Calculated properties

Compound & Space group & System & Method & Remark & Result \\
\hline
PdPtIr2Si4 & #6 & - & PBEsol & - & near-Fermi-level density of states (DOS, window half-width ≈ 0.4 eV) 0.168 states/eV per atom \\
NbTa2C2Si & #107 & (110) slab, thickness t = 4.4 Å & PBE & - & calculated energy gap 0.00 eV \\
L12 Ni3Pd & #221 & (111) slab, thickness t = 6.3 Å & PBE & - & magnetization M 0.63 μB/atom \\
strontium disilicide (SrSi2) & #212 & aluminum at the silicon position, sublattice concentration 1/16 & r2SCAN+rVV10 & doubtful: it includes the strain energy of another functional's geometry & substitutional energy 0.09 eV \\